Computed values

## NaAg2AuCl8 (P2/m)
r²SCAN+rVV10 results
magnetic moment: 0.00 μB per atom

## Mg14NiCoO16 (#47)
r²SCAN results
Neel temperature: 180 K
mean field temperature: 401 K
Curie Weiss temperature: -355 K
magnon bandwidth: 124 meV
fastest magnon speed: 37 km/s

## Ba7Pd(BO3)6 (#148)
r²SCAN results
shear modulus: 30.6 GPa
Young's modulus: 80.3 GPa
Poisson ratio: 0.31
density: 5.02 g/cm³
hydrostatic bulk modulus: 68.5 GPa
universal anisotropy index: 0.15

## Ba8Hf3Sb4O24 (I4/mmm)
r²SCAN results
formation energy: -2.87 eV per atom

## Zr6PdPt (#139)
r²SCAN results
states at Fermi level with spin-orbit coupling: 0.71 per eV per atom

## TlCoNbSe3 (#11)
r²SCAN results
mean Bader basin volume (Tl): 30.1 Å³
mean Bader basin volume (Co): 12.6 Å³
mean Bader basin volume (Nb): 13.6 Å³
mean Bader basin volume (Se): 27.7 Å³

## LiRhCl4 (#10)
r²SCAN+rVV10 results
field gradient Vzz (Li): 0.098 ×10²¹ V/m²
field gradient's asymmetry (Li): 0.24
quadrupole coupling size (Li): 0.095 MHz
highest NQR line (Li): 0.048 MHz
field gradient Vzz (Rh): -8.49 ×10²¹ V/m²
field gradient's asymmetry (Rh): 0.06

## LaRh3C (#221)
r²SCAN results
formation energy: -0.41 eV per atom